DFT-HSE06 predicts that the (110) orthorhombic ordered TiGe0.5Si1.5 surface [Pmm2, no. 25] (4.5 Å thick film) has an electronic density of states near the Fermi level (within about 0.2 eV) of 0.345 states/eV per atom.
DFT-PBEsol predicts that the (11-20) trigonal Zr2TaC2N surface [P3m1, no. 156] (6.5 Å thick film) has an electronic density of states near the Fermi level (within about 0.2 eV) of 0.432 states/eV per atom.
DFT-r2SCAN gives the (100) tetragonal BaPdSiGe2 surface [I4mm, no. 107] (6.8 Å thick film) (remark: doubtful) an electronic density of states near the Fermi level (within about 0.2 eV) of 0.458 states/eV per atom.
HISS gives the (10-10) hexagonal Be2Re surface [P6_3/mmc, no. 194] (3.8 Å thick film) an electronic density of states near the Fermi level (within about 0.2 eV) of 0.259 states/eV per atom.
optB86b-vdW predicts that the (110) cubic HgTl surface [Pm-3m, no. 221] (8.0 Å thick film) has an electronic density of states near the Fermi level (within about 0.2 eV) of 0.541 states/eV per atom.
HISS predicts that a (110) film of Ti6C5 (roughly 9 Å in thickness, outermost Ti sites occupied by Zr) has an electronic density of states near the Fermi level (within about 0.2 eV) of 0.344 states/eV per atom.
DFT-r2SCAN gives the (110) tetragonal ordered Sr0.5Ca0.5Ag surface [P4/mmm, no. 123] (5.3 Å thick film) an electronic density of states near the Fermi level (within about 0.2 eV) of 0.810 states/eV per atom.
DFT-HSE06 gives the (010) orthorhombic MnFe2Ga surface [Immm, no. 71] (6.0 Å thick film) an electronic density of states near the Fermi level (within about 0.2 eV) of 0.292 states/eV per atom, a spin polarisation in the vicinity of the Fermi level of -1.30 % and a maximum site-projected spin moment of 4.081 μB.
DFT-HSE06 predicts that the (11-20) delta-Pd2Al3 surface [P-3m1, no. 164] (8.4 Å thick film) (remark: doubtful: the k-mesh, or the interpolation on it, may be too coarse) has an electronic density of states near the Fermi level (within about 0.2 eV) of 0.325 states/eV per atom.
DFT-PBEsol gives the (11-20) surface of LaY2ScIn4 [R-3m] (13.1 Å film) an electronic density of states near the Fermi level (within about 0.2 eV) of 0.852 states/eV per atom.
DFT-r2SCAN predicts that a sheet of NbSnS4 [C2/m] (2 layers) has an electronic density of states near the Fermi level (within about 0.2 eV) of 0.438 states/eV per atom.
DFT-PBEsol gives rhombohedral Y2SnC [R-3m, no. 166] an electronic density of states near the Fermi level (within about 0.2 eV) of 0.361 states/eV per atom, a mean Fermi speed of 5.405 10⁵ m/s, a polycrystalline shear modulus in the Voigt-Reuss-Hill approximation of 51.04 GPa, an aggregate Young's modulus Y (VRH) of 127.1 GPa, a C11 of 159.4 GPa and a C12 of 47.08 GPa.